According to HSE06-D3//r2SCAN+rVV10, SnCl4 on H-terminated Si(111), all top-layer Si dangling bonds capped by H (intact molecule, surface coverage 0.87 nm^-2) (remark: not checked against measurements) has an adsorption energy, defined as E(adsorbate/surface) − E(surface) − E(free adsorbate) of -0.49 eV. According to ωB97M-V//r2SCAN+rVV10, RuO4 adsorbed on α-cristobalite SiO2(101) with 4.9 F per nm² (coverage 0.61 per nm², intact) (remark: not checked against measurements) has an adsorption energy, defined as E(adsorbate/surface) − E(surface) − E(free adsorbate) of -0.36 eV. At the RPBE//rev-vdW-DF2 level, (CH3)2NNH2(ads) on Ru(0001) with an initial acetylacetonate coverage of 2.5 per nm² (1.59 nm² cell, acac: acetylacetonate) (remark: the same calculation in rev-vdW-DF2 missed its lab check on clean surfaces) shows an energy of adsorption (negative = exothermic) of 0.06 eV. According to r2SCAN+rVV10//rev-vdW-DF2, RhCl(CO)2 adsorbed on Al/Rh-terminated RhAl(110) precovered with 3.0 CH3CH(CH2)CH3 per nm² (1.01 nm² cell) (remark: the same calculation in rev-vdW-DF2 missed its lab check on clean surfaces) has an energy of adsorption (negative = exothermic) of -3.70 eV.